Compound; Symmetry; Case; Theory; Remark; Result
PtSr₂Zn; No. 11; -; r²SCAN; -; density of states within about 0.2 eV of the Fermi energy 0.517 states/eV per atom
WMoPAs3; Cm; -; r2SCAN+SOC; -; density of states within about 0.2 eV of the Fermi energy 0.280 states/eV per atom
Al₅Rh₄Ti; No. 123; -; PBEsol; -; density of states within about 0.2 eV of the Fermi energy 0.340 states/eV per atom
HfO₈Si₂Sn; No. 119; -; PBEsol; -; static dielectric constant ε_0 11.8
Nb3W3Ga2; R32; +1% biaxial strain in the (11-20) plane; rSCAN; -; calculated band gap 0.00 eV
Cu₃Ni₃Sn₂; No. 6; biaxial ε_∥ = -1.2%, (010) plane; r²SCAN; -; atomic volume 13.0 Å^3/atom
C5H4Br2OS2; C2/c; at 2 GPa; vdW-DF-cx; -; harmonic average of the effective mass of holes over crystal directions 0.884 m_e
C₃Nb₂Ta₂Ti₂; No. 12; ε_[100] = +0.75%, uniaxial; TASK; -; density of states within about 0.2 eV of the Fermi energy 0.463 states/eV per atom
IrRuO3; Pm-3m; -; r²SCAN; -; "avg. NN distance r_NN 2.102 angstrom; lattice constant a 3.882 angstrom; average of the 12 shortest interatomic distances from the Ir site 2.745 angstrom"
CoNb₂Ru₃; No. 65; -; PBEsol+DMFT; -; "largest local d moment surviving at long times in the paramagnet 0.276 Bohr magnetons; maximum equal-time d-shell moment 1.710 Bohr magnetons; quasiparticle mass renormalization 1.278"
C₂TaTi₃Tl₂; No. 156; under 1.5 GPa; HSE06; -; density of states within about 0.2 eV of the Fermi energy 0.256 states/eV per atom
TiNiCo2; P4/mmm; at 5 GPa; SCAN; doubtful; atomic volume 11.2 Å^3/atom
NbMoPt6; P4/mmm; -; r²SCAN; -; formation energy -0.38 eV per atom
Mg2TaSe3; P-3m1; -; LDA; -; formation energy -0.80 eV per atom
Pd₆SbTl; No. 123; -; N12; -; density of states within about 0.2 eV of the Fermi energy 0.362 states/eV per atom
CdHg₄SeTe₄; No. 44; -; r2SCAN-L; -; formation energy -0.22 eV per atom